Calculated properties

PBE0-D3(BJ)/SMD//B3LYP-D4 predicts that the aqueous cleavage of the Sn-O bond of Sn(OH)3-OSi(OH)3 (a cluster model of a silicate of Sn) by F⁻ (3 further explicit waters, etchant at 1 mol/L, a path on which the metal first binds the new group) (remark: this method missed its lab check; the change with temperature is unreliable; the metal has fewer neighbors than in many solids, so may react far more easily than its film; the metal may hold too few waters; ωB97M-V's barriers on metals are below measured ones; forms with a further bridge, which can be much lower, were left out) has a log10 k (Eyring, per bond, k in s⁻¹, 80 °C, 1 M etchant) of 7.0.
optB88-vdW on rev-vdW-DF2 geometries predicts that an ordered monolayer of the thiol C4H10S (R-SH → RS* + H*, R = butyl, H* on a surface anion) on bare RuO2(110) (3.4 molecules per nm², 2 per cell) (remark: this kind of calculation missed its lab check; r2SCAN+rVV10's magnetism here may be an artefact; such changes were mostly too negative; noisy by about 0.05 eV; without spin, though the layer may be magnetic) has a Φ_coated − Φ_uncoated of -0.82 eV.
harmonic transition-state theory on rev-vdW-DF2 gives the elementary step H₂O(ad) → OH(ad) + H(ad) on acac-modified Ir(211) (ligand density 1.6 nm⁻²) (1.82 nm² cell, acac: acetylacetonate) (remark: this method missed its lab check on clean surfaces' barriers; the layer has a lower arrangement that the search missed; counts from the reactant's rearranged layer; the top may be too high, as its layer is in a higher form than the reactant's; the search may have missed a lower arrangement of the layer) a base-10 logarithm of the per-site reverse rate constant in s⁻¹ at 300 °C and unit coverages of 2.3.
optB88-vdW on rev-vdW-DF2 geometries gives an ordered monolayer of the alkyne C20H38 (R-C≡CH → RCC* + ½ H2, R = octadecyl) on (111) face of bare aluminum (4.84 molecules per nm², 1 per cell) (remark: not checked against measurements; a thicker slab binds a little more weakly) a reaction energy per molecule relative to the uncoated surface and gas-phase molecules (negative = favorable) of -2.60 eV.
PBEsol ΔSCF on r2SCAN+rVV10 geometries predicts that an O atom (in H2O, which has no bond to the surface; bonded to 2 H; accepting an H bond from N, donating an H bond to O) of reacted H2O2 (split into O (on Ti) and H2O (with no bond to the surface)) on NH/TiN(111) (1 ML, bulk-continuation N sites) (coverage 1.08 per nm²) (remark: not checked against measurements; an idealized termination; other products may be lower; a charge-transfer final state, so the main line may lie higher) has an O 1s CLS (ref. O bonded to H and O in gaseous H₂O₂, work function of the adsorbate-free surface added) of -5.40 eV.
PBEsol ΔSCF on r2SCAN+rVV10 geometries gives a C atom (in C4H11O3Si; bonded to 2 H, O and C; one of 2 alike) of the adsorbed product of the step O-Si(OEt)3* + H2O → O-Si(OH)(OEt)2* + EtOH (earlier: Si(OEt)4 binds at O-H and loses OEt as EtOH) on hydroxylated m-HfO₂(1̄11) with terminal and bridging OH coverages of 2.3 and 2.3 nm⁻² (coverage 0.76 per nm²) (remark: its lab check passed, but had no case like this; the product may have lower forms) a C 1s core ionization energy (relative to the vacuum level of the surface with no adsorbate, calibrated using one experimental peak) of 291.16 eV.
RPBE predicts that W diffusion in bulk bcc Mo (remark: the same calculation in r2SCAN missed its lab check) has a relative stability of substitutional W (energy above the lowest-energy W state there) of 0.00 eV and an energy difference between the substitutional W–vacancy pair on Mo sites and the most stable state of W there of 2.76 eV.
transition-state theory on RPBE//r2SCAN+rVV10 gives the reaction Ga(C2H5)2* → GaC2H5* + H* + C2H4(g) (β-hydride elimination; the group's β H atom goes to a surface Al atom that is three or more bonds from its site) at two bonded surface atoms (Al-H and As-Ga(C2H5)2) on otherwise clean AlAs(110) surface (1.36 nm² cell) (remark: not checked against measurements) a log₁₀ of the first-order rate constant for barrier crossing at 400 °C, in s⁻¹ of 3.9, a log₁₀ of the first-order rate constant for barrier crossing at 550 °C, in s⁻¹ of 5.5 and a log₁₀ of the first-order rate constant for barrier crossing at 700 °C, in s⁻¹ of 6.6.
harmonic transition-state theory on r2SCAN+rVV10//rev-vdW-DF2 gives the bond scission of adsorbed SiFN(CH₃)₂ that gives N(CH₃)₂* and SiF* on the Si-terminated (110) surface of Mo₅Si₃ (remark: the same calculation in rev-vdW-DF2 missed its lab check on barriers) a base-10 logarithm of the forward reaction rate constant in s⁻¹ at 200 °C of 0.2, a base-10 logarithm of the forward reaction rate constant in s⁻¹ at 300 °C of 2.2, a base-10 logarithm of the forward reaction rate constant in s⁻¹ at 400 °C of 3.6 and a base-10 logarithm of the per-site reverse rate constant in s⁻¹ at 300 °C and unit coverages of 1.5.
HSE06 gives Bi on Ba's site in rhombohedral BaTiO3 (space group R3m) (remark: spin-orbit coupling matters here, and is left out; the host's gap is unsure) a (0/+1) donor level above the valence band of 3.37 eV and a (0/+1) donor level below the conduction band of 0.79 eV.
harmonic transition-state theory on r2SCAN+rVV10//rev-vdW-DF2 predicts that the decomposition of surface-bound RuOF₄ to surface-bound RuOF₃ and F on Ru(0001) with 5.9 coadsorbed CH₃ per nm² (1.02 nm² cell) (remark: the same calculation in rev-vdW-DF2 missed its lab check on clean surfaces' barriers; the saddle has no imaginary mode on a rigid slab; may be too fast, as any rise to the separated fragments isn't counted) has a base-10 logarithm of the forward reaction rate constant in s⁻¹ at 200 °C of 8.6, a base-10 logarithm of the forward reaction rate constant in s⁻¹ at 300 °C of 9.4 and a base-10 logarithm of the forward reaction rate constant in s⁻¹ at 400 °C of 10.0.
optB86b-vdW on r2SCAN geometries gives vacancy-mediated migration of Ni in tetragonal Nb₄N₃ (space group #139) (on Nb's site, paired with a vacancy of Nb) (remark: not checked against measurements; a lower path may be missing; activation energies built on it missed their lab check) an in-plane migration barrier, (001) plane of 3.38 eV, an upper bound on the migration barrier for three-dimensional diffusion of 3.38 eV and a peak energy of the highest impurity–vacancy exchange step, measured from the most strongly bound impurity–vacancy pair of 0.62 eV.